Computed values

## InSbO3 (#148), free-standing 2D crystal, 3 layers thick
r2SCAN+D3(BJ) results
electron affinity χ: 2.20 eV

## Y2OBr2 (#12), free-standing 2D crystal, 1 layer thick
HISS+SOC results
remark: doubtful: this k-mesh is coarse for a metal
electron affinity χ: 3.98 eV